First-principles data

- Pd3MgCu2 (space group P-3m1): MS0 computed band gap 0.00 eV
- RbBaAs (rubidium barium arsenide) (space group #216), at the lattice parameters of RbBaP: GGA-PBEsol computed band gap 0.84 eV
- Hg2As3Br (space group #15): HSE computed band gap 1.49 eV
- NiAg3In2 intermetallic (space group #164): HSE computed band gap 0.00 eV
- ordered LiGaSe1.5Te0.5 (space group #5), +2% (010) biaxial strain: HSE computed band gap 2.88 eV
- ordered Cd0.4Zn0.6Te (space group #119): HSE computed band gap 1.84 eV; vs observed: Cd0.4Zn0.6Te (alloy, zinc blende, F-43m): optical gap = 1.7 eV (film, direct; thermally evaporated, annealed at 400 C in Ar, UV-VIS-NIR spectroscopy)
- BaCaHf2O6 (space group Imm2), on the lattice of SrCaHf2O6: HSE computed band gap 5.76 eV
- ordered Ga0.2Sc0.4Al0.4N (space group #5): r²SCAN+SOC computed band gap 3.24 eV
- GaAlAs2 (space group Pmm2), on the lattice of GaAlP2: DD-PBE0 computed band gap 1.65 eV
- CaV2O6 (calcium vanadium oxide) (space group #12), -3% (001) biaxial strain: vdW-DF3-opt1 computed band gap 2.94 eV
- ordered TlCd0.5Zn0.5F3 (space group #225), at the lattice parameters of Cs2CdZnF6: DD-RSH-CAM computed band gap 6.80 eV
- Ti4Rh3Au5 intermetallic (space group #12): HISS computed band gap 0.00 eV
- Li2ScAlO4 (lithium scandium aluminum oxide) (space group #121): evGW0@r²SCAN computed band gap 7.58 eV
- Sr2CuO2Cl (space group #166): HSE computed band gap 4.21 eV
- ordered ZnS0.5Te0.5 (space group #156): r²SCAN computed band gap 0.72 eV; vs observed: ZnS0.5Te0.5 (alloy): band gap = 2.36 eV
- MoSe3 (molybdenum selenide) (space group #182): LDA computed band gap 0.00 eV